Computed values

Pt2NiZn [Pmmm], antiferromagnetic order between adjacent (001) planes / DFT-PBEsol / volume 13 Å³/atom